First-principles data

| Formula | Space group | Theory | E_f [eV per atom] |
|---|---|---|---|
| MnPt2AsF3 | Imma, no. 74 | r²SCAN+rVV10 | -1.65 |
| Y4FeAs4O | P-4m2 | r²SCAN+rVV10 | -1.75 |